surface dissociation step CoI2* + * → CoI* + I* on Al/Co-terminated CoAl(110) by rev-vdW-DF2 (remark: this method puts whole depositions too far uphill; the program warned about an electronic state) → Δ_rE for separately adsorbed species -0.15 eV
amorphous InGaZnO4, O atom (bonded to 1 In, 1 Ga and 1 Zn; to 1 In, 2 Ga and 1 Zn without the defect; 2.74 Å from the defect) at an O vacancy (charge +2; the missing O was bonded to 1 Ga and 2 Zn; nearest metals Zn at 2.0 Å, Zn at 2.0 Å, Ga at 2.6 Å, Ga at 2.9 Å and In at 3.7 Å) by LAK on r2SCAN geometries (remark: such values missed their lab check; a learned potential made the glass; includes a lasting rearrangement of the glass) → nuclear quadrupole coupling constant C_Q of ¹⁷O 3.83 MHz
methylated amorphous SiO2 (a model of SiOCH), with 2.8 Si-CH3 and 1.4 OH per nm², carrying the product of C-H* + RuO4 → C-(RuO4·H)*, reaction RuO2(OH)(μ-O)* + H2 → RuHO2(μ-O)* + H2O, A = 1.45 nm² per cell by r2SCAN+rVV10 (remark: one patch of a glass that a learned potential made; the slab may have a lower form) → final-state (FS) bond length of the new Ru–H bond 1.58 Å
a 5-atom Pd cluster on Cu(111), unreacted with the surface by GGA-PBEsol (remark: the same calculation in r2SCAN+rVV10 missed its lab check) → energy of the heaped or upright form less the flat-lying form 1.01 eV
the reaction SiI2* → SiI* + I* on Si-terminated TaSi2(10-12) by rev-vdW-DF2 (remark: this method missed its lab check) → forward activation barrier from the adsorbed reactant 0.00 eV, TS energy vs. gas-phase reactant -2.27 eV
monoclinic ZrO2 (P21/c) with uncompensated O vacancies on 3.12% of O sites, Zr32O62 supercell, zero stress by r2SCAN+rVV10 (remark: not checked against measurements) → relative energy with respect to the ferroelectric Pca2_1 phase -26.6 meV per formula unit
CCHCCHC on Ru(0001) by rev-vdW-DF2 → d(C_ads–Ru_surf), shortest 2.00 Å, C–C bond length in the adsorbate 1.47 Å, d_C–H of the adsorbed species 1.10 Å
ZrGeSb [P4/nmm], crystal structure from r2SCAN by r2SCAN + SOC + Boltzmann transport with a constant mean free path (remark: not checked against measurements) → orbital MR (B ⊥ I, Bλ = 100 T nm, three-axis average) 1.5 %, orbital MR (B ⊥ I, Bλ = 1000 T nm, three-axis average) 45 %, longitudinal orbital MR (three-axis average, field × mean free path = 100 T nm) 0.53 %, longitudinal orbital MR (three-axis average, field × mean free path = 1000 T nm) 15 %
AlH3I on the Al-terminated (001) surface of θ-phase CuAl2 by r2SCAN+rVV10//rev-vdW-DF2 (remark: the same calculation in rev-vdW-DF2 missed its lab check) → E_f [reference phases: Al(s), HI(g), H2(g)] -2.67 eV
lanthanum and niobium co-doped tetragonal-phase HfO2 (P42/nmc), at 12.5% and 12.5% of cation sites, respectively, 0 GPa, Hf24La4Nb4O64 quasirandom supercell, single configuration by DFT-LDA (remark: not checked against measurements) → calculated band-gap energy (counting any defect levels) 3.12 eV
amorphous AlOF, reaction Al* + 3 F* + 3 HCl(g) → Al vacancy + AlCl3(g) + 3 HF(g) at a top Al atom (originally bonded to 4 F and 2 O), in a rebuilt form of the surface, 1.39 nm² cell by ωB97M-V//r2SCAN+rVV10 (remark: r2SCAN+rVV10 missed its lab check on which materials etch; one site of one small amorphous model) → overall reaction energy, normalised to the number of atoms removed 6.05 eV
ReAl6 [Cmcm], rhenium antisite on the aluminum site, aluminum site at Wyckoff position 8e by LAK + defect scattering theory (remark: not checked against measurements; only the initial slope, as a whole at.% may add far less) → isotropic average of the dilute-limit defect resistivity per at.% 93.9 μΩ cm per at.%
substitutional F at the Ru site 4.3 Å below the Al-terminated RuAl(100) surface, F shifts off the site during geometry optimization by rev-vdW-DF2 → F height above the topmost atoms of the clean surface -4.30 Å, F offset from the lattice site 0.88 Å, F–Al NN distance 2.00 Å, QTAIM charge of F -0.95 e, largest shift in a host atom's position 0.08 Å
β-Si3N4(0001) with surface densities of 6.0 nm⁻² for NH2 and 6.0 nm⁻² for NH, band of the symmetric N-H stretch of weakly hydrogen-bonded NH2 bonded to Si (4 modes per cell) at the reacting site after the step N-H* + MoF6 → N-MoF5* + HF, in-plane cell area of 1.5 nm² by r2SCAN+rVV10 (remark: the product may have lower forms) → mean internuclear distance r of the bonds taking part in the stretch 1.012 Å, longitudinal Cartesian force constant between the bonded atoms 41.8 eV/Å², hydrogen-bond length from H to F or N 2.41 Å
GaPtLu [Pnma], crystal structure from r2SCAN, cell edges b, a, c in order of increasing length by r2SCAN + Boltzmann transport with a constant mean free path (remark: this method missed its lab check; a component's sign depends on the scattering that is assumed; the bands' parts of the mean Hall coefficient nearly cancel, so unequal scattering could change even its sign; so anisotropic that a polycrystal's value can lie far from the mean) → ordinary Hall coefficient R_0 at 295 K in a weak field parallel to a (negative for electron-like carriers) 2.65 ×10⁻¹⁰ m³/C, low-field Hall coefficient R_0 for H ∥ b at T = 295 K -0.075 ×10⁻¹⁰ m³/C, initial slope dρ_H/dB of the ordinary Hall resistivity at 295 K for B ∥ c (negative if electron-like) -0.757 ×10⁻¹⁰ m³/C, directional mean of the ordinary Hall coefficient for ω_cτ ≪ 1 at 295 K (R_H < 0 for electrons) 0.607 ×10⁻¹⁰ m³/C
gas-phase dissociative ionization e⁻ + SnF4(OMe2) → SnF4⁺ + Me2O + 2 e⁻ by r2SCAN-D4//ωB97X-D3(BJ) (remark: not checked against measurements) → 0 K thermochemical threshold energy 14.56 eV
net ALD reaction MoCl5(g) + 5/2 CH3CH2OH(g) → Mo(s) + 5 HCl(g) + 5/2 CH3CHO(g) by ωB97M(2) with measured sublimation enthalpies (remark: the same calculation in ωB97M-V missed its lab check) → ΔH(298 K) of reaction 1.20 eV
amorphous HfO2 with a surface OH density of 6.7 nm⁻², C atom (bonded to 3 H and C) of intact adsorbed acetic acid, adsorbate coverage of 0.84 per nm² by r2SCAN ΔSCF on r2SCAN+rVV10 geometries (remark: not checked against measurements; one small patch, and a learned potential made the glass) → C 1s binding energy shift relative to C bonded to 3 H and C in gas-phase AcOH -0.87 eV, initial-state C 1s binding energy shift with respect to C bound to 3 H and another C in gaseous AcOH 0.34 eV, C 1s BE shift due to final-state effects (ref. C bound to 3 H and C in AcOH vapour) -1.21 eV
Si [Fd-3m], Sn substituting for Si at an intrinsic stacking fault (ISF) on (111), net charge 0 e by HSE06 on r2SCAN geometries (VASP) (remark: not checked against measurements) → E_seg at the site nearest the fault plane, negative for binding -0.065 eV
the gas-phase reaction SiF3(StBu) → SiF3(SH) + Me2C=CH2 by ωB97M-V//PBE0-D3(BJ) (remark: not checked against measurements) → reaction enthalpy at 298 K 78.2 kJ mol⁻¹, ΔG_rxn at 298 K and 1 bar 23 kJ mol⁻¹, ΔG_rxn at 500 K and 1 bar -16 kJ mol⁻¹, ΔG_rxn at 700 K and 1 bar -55 kJ mol⁻¹
monoclinic ZrO2(-111), hydroxylated (4.5 bridging OH per nm²), HfCl4 adsorbed on a full inhibitor layer of aniline (bound by aniline + OH* → C6H6N* + H2O; 2.3 per nm²), A = 1.33 nm² per cell by transition-state theory on rev-vdW-DF2//r2SCAN+rVV10 (remark: not checked against measurements; with estimated vibrations) → Arrhenius desorption activation energy of the intact molecule at 250 °C 1.11 eV, log10 of the molecular desorption rate constant in s⁻¹ at 150 °C 4.0, log10 of the molecular desorption rate constant in s⁻¹ at 250 °C 6.6, log10 of the molecular desorption rate constant in s⁻¹ at 350 °C 8.3
the aqueous cleavage of the Si-N bond of Si(NH2)3-NHSi(OH)3 (a cluster model of silicon nitride) by OH⁻, 3 further explicit waters, etchant at 1 mol/L, associative path by ωB97M-V/SMD//B3LYP-D4 (remark: this method missed its lab check) → electronic energy ΔE of the prereaction complex referenced to the free reactants -86.4 kJ mol⁻¹, ΔE_elec of TS1 (Si–O formation, H transfer) vs. separated reactants -30.7 kJ mol⁻¹, relative electronic energy of the first intermediate (adduct, separated reactants = 0) -53.8 kJ mol⁻¹, electronic energy of TS2 (2 H transfers) relative to the separated reactants -45.9 kJ mol⁻¹, electronic energy of the adduct intermediate IM2 with respect to the separated reactants -100.4 kJ mol⁻¹, electronic energy of the third transition state (2 hydrogen transfers) with respect to the isolated reactants -57.6 kJ mol⁻¹
the aqueous cleavage of the Si-N bond of Si(NH2)3-NHSi(OH)3 (a cluster model of silicon nitride) by water, 3 further explicit waters, in pure water, associative path by r2SCAN-D4/SMD//B3LYP-D4 (remark: this method missed its lab check) → ΔG of the reactant complex vs. separated reactants (25 °C) -3.3 kJ mol⁻¹, Gibbs free energy difference ΔG at 25 °C of transition state 1 (Si-O formation accompanied by H transfer) with respect to the sum of the isolated reactants 39.5 kJ mol⁻¹, Gibbs energy change from the separated reactants to the first intermediate (adduct) at 25 °C -15.7 kJ mol⁻¹, ΔG of TS2 vs. separated reactants (H transfer, 25 °C) 12.5 kJ mol⁻¹, relative free energy at 25 °C of the adduct formed as the second intermediate, with the sum of the isolated reactants set to zero -19.8 kJ mol⁻¹, ΔG(INT3, adduct) vs. separated reactants at 25 °C -0.8 kJ mol⁻¹
reaction Ir(MeCp)(chd)* → Ir(chd)* + (MeCp)* on Ir(211), chd: 1,3-cyclohexadiene by RPBE//rev-vdW-DF2 → forward activation barrier from the adsorbed reactant 0.74 eV, TS energy vs. gas-phase reactant -1.21 eV
C absorbed interstitially just under the (110) surface of Nb, C areal density 1.6 nm⁻², energetically preferred site in the top 2.15 Å of the solid by BEEF-vdW on rescaled rev-vdW-DF2 geometries (remark: the same calculation in rev-vdW-DF2 missed its lab check on pure metals) → reaction energy for CH4(g) → C(absorbed) + 2 H2(g) (negative if exothermic) 0.41 eV, energy with respect to surface-adsorbed C -0.02 eV
amorphous In-Ga-Zn oxide (In:Ga:Zn = 1:3:2), O atom (bonded to 1 In and 2 Ga; to 2 In and 2 Ga without the defect; 2.60 Å from the defect) at an O vacancy holding one H (charge +1; as H on metal; the missing O was bonded to 2 In, 1 Ga and 1 Zn; nearest metals In at 2.1 Å, In at 2.2 Å, Ga at 2.2 Å, Zn at 2.6 Å and Zn at 3.6 Å) by r²SCAN (remark: not checked against measurements; a learned potential made the glass; without the cell's charged background, about 0.2 eV higher per unit of positive charge; with the core hole its sign may differ) → initial-state ΔBE(O 1s) vs. the O mean in the defect-free film 0.24 eV, initial-state O 1s core-level shift (CLS) from the same atom's binding energy in the pristine structure 0.10 eV
monolayer HfSe2 on a polar monolayer of CuInP2Se6, √3×√3 on 1×1 cells, rotated by 30°, the polar layer strained to fit, the polar layer's dipole away from HfSe2, which lies on its side without the Cu by rev-vdW-DF2 with spin-orbit coupling (remark: not checked against measurements) → E_VBM(HfSe2) − E_VBM(polar layer) 0.419 eV, E_VBM(HfSe2) − E_vac(below the polar layer) -5.136 eV, conduction-band offset (CBO) of HfSe2 with respect to the polar layer -0.143 eV, conduction band edge E_c of HfSe2 with respect to the vacuum level beneath the polar layer -4.831 eV
an isolated pair of neutral Xe and Bi atoms, lowest electronic state found, relative to the separate atoms by scalar-relativistic MP2 (remark: not checked against measurements; lacks spin-orbit coupling, which matters here) → V(r = 3.25 Å) 0.384 eV, V(r = 3.5 Å) 0.158 eV, V(r = 3.75 Å) 0.050 eV, V(r = 4 Å) 0.002 eV
H3PO4-induced Si–N bond breaking in water at the Si(NH2)-NH vertex of a Si4(NH)6 cage that represents silicon nitride and carries H at its remaining vertices, 3 extra explicit H2O, [etchant] = 1 M, direct route, no adduct by PBE0-D3(BJ)/SMD//B3LYP-D4 (remark: this method missed its lab check; the change with temperature is unreliable; ωB97M-V's Si-N barriers are far below those from measured etch rates) → log10 of the reaction rate per bond in 1/s from the Eyring equation at 80 °C with 1 M etchant 9.3, log10 of the reaction rate per bond in 1/s from the Eyring equation at 160 °C with 1 M etchant 9.1
the gas-phase dissociative ionization e⁻ + ZrCp2 → ZrCp⁺ + Cp + 2 e⁻ by r2SCAN-D4//ωB97X-D3(BJ) (remark: not checked against measurements) → 0 K thermochemical threshold energy 10.11 eV
O vacancy in amorphous In–Ga–Zn–O with a cation ratio In:Ga:Zn of 10:1:1, sample-averaged by HISS + transition-state theory with r2SCAN prefactors (remark: a learned potential made the glass; not checked against measurements) → log10 D (cm²/s) at 100 °C, E_F at the CBM, with trapping in charge state 0 -20.4, log10 D (cm²/s) at 200 °C, E_F at the CBM, with trapping in charge state 0 -16.4, log10 D (cm²/s) at 300 °C, E_F at the CBM, with trapping in charge state 0 -13.8, log10 D (cm²/s) at 400 °C, E_F at the CBM, with trapping in charge state 0 -12.0
gas-phase dissociative electron attachment e⁻ + EtCpH → C6H7⁻ (SMILES [CH2]C1=CC=CC1) + CH3, parent molecule: 1-ethylcyclopentadiene by ωB97M-V//ωB97X-D3(BJ) (remark: not checked against measurements) → 0 K thermochemical threshold energy 2.42 eV